Calculated properties

With rev-vdW-DF2, we obtain for the band of the skeletal bend at C bonded to C and two O (mixed with the skeletal bend at Hf bonded to seven O; symmetric C-F stretch of CF bonded to C and two F; the higher in wavenumber of 2 such; one mode per cell) at the reacting site after the step OH* + CF3COOH → O2CCF3* + H2O on hydroxylated (-111) face of monoclinic-phase HfO<sub>2</sub> with singly coordinated OH at 2.3 nm⁻² and bridging OH at 2.3 nm⁻² (1.3 nm² cell) (remark: not checked against measurements; the product may have lower forms) an integrated IR absorption intensity per cell, polarised along the surface normal of 16 km/mol.
Calculations on dissociative electron capture by gaseous LaO(OH) to form the LaO⁻ anion and neutral OH with PBE0-D3(BJ)//ωB97X-D3(BJ) (remark: not checked against measurements) yield a thermodynamic energy threshold E<sub>thr</sub> at 0 K of 3.71 eV.
With r²SCAN+rVV10, we obtain for the band of the antisymmetric C-H stretch of CH3 bonded to Si (6 modes per cell) at the reacting site after the step SiMe3(NMe2) → SiMe3* + NMe2* on clean silicon (100) surface with p(2×2) dimer buckling (1.2 nm² cell) (remark: the product may have lower forms) an average bond length for the stretching mode of 1.094 Å and a bond-projected interatomic force constant in Cartesian coordinates of 30.0 eV/Å².
With r²SCAN+rVV10, we obtain for the reaction HfCl4 → HfCl3* + Cl* at a full inhibitor layer of diethyl sulfide (bound by Et2S → C4H9S* + ½ H2; 2.7 per nm²) on bare Cu(111) (1.48 nm² cell) (remark: not checked against measurements; the inhibitors move aside, over an unknown barrier) an energy of the adsorbed products relative to the separated reactants of -0.99 eV.
Calculations on a free-standing 1.17 nm thick (11-20) film of TaN in P-6m2 (8 atomic layers, 300 K, current along [0001]) with PBEsol on rescaled r²SCAN geometries (remark: not checked against measurements; functionals differ widely on its moments) yield a ballistic conductance per width G/W at -0.2 eV relative to the Fermi level of 7.02 G₀/nm, a ballistic conductance per width G/W at -0.1 eV relative to the Fermi level of 7.06 G₀/nm, a ballistic conductance per width G/W at +0.1 eV relative to the Fermi level of 7.54 G₀/nm and a ballistic conductance per width G/W at +0.2 eV relative to the Fermi level of 7.39 G₀/nm.
Calculations on polar orthorhombic (Pca2_1) ZrO<sub>2</sub>, Sn on 6.25% of cation sites, uncompensated O vacancies on 1.56% of O sites (stress-free, one quasi-random Zr30Sn2O63 cell, uniform polarization reversal with oxygen crossing the cation planes, through Pbcm) with r²SCAN+rVV10 yield an average volume per cation in the transition-state structure of 33.09 Å³ and a calculated band-gap energy (at the transition state) of 2.97 eV.
With RPBE, we obtain for the Rh adatom on the Rh/Si-terminated (010) surface of MnP-type RhSi (ideal cut) (remark: the same calculation in r2SCAN missed its lab check on pure metals' adatoms; a lower path may exist) a migration barrier perpendicular to [100] of 2.16 eV and an activation energy Q for diffusion transverse to [100], formation plus migration, at exact stoichiometry and 300 °C of 2.51 eV.
Calculations on perovskite-type BaTiO<sub>3</sub> ((111) film clamped to the lattice of SrRuO3, space group R3m, pseudocubic axes a ≤ b ≤ c) with r²SCAN+rVV10 (remark: not checked against measurements) yield a mean polar off-centring of titanium along the a axis of 0.083 Å, an average polar displacement of Ti along b of 0.083 Å and an average polar displacement of Ti along c of 0.083 Å.